Calculated properties

At the hybrid DFT (HSE06) level, Mg4ZnCdO6 [C2/m] shows a volume of 10 Å³/atom.

At the DFT (r2SCAN) level, Sc2SnP [Cmcm] (on the lattice of Sc2GaP) (remark: without LO-TO splitting) shows a top optical phonon of 406 cm-1.

According to DFT (PBEsol), Li5In4 [P-3m1] has a density of states within about 0.2 eV of the Fermi level of 0.165 states/eV per atom.

At the DFT (PBEsol) level, disilicon dinitride oxide [Cmc2_1] (+0.8% equibiaxial strain in (100)) shows an energy relative to the unstrained cell of 1.329 meV/atom and a mean in-plane stress, positive in tension of 2.229 GPa.